{"compound": "PdSiSe", "space_group": "Pca21", "method": "G0W0 with spin-orbit coupling", "calculated band-gap energy [eV]": 0.63}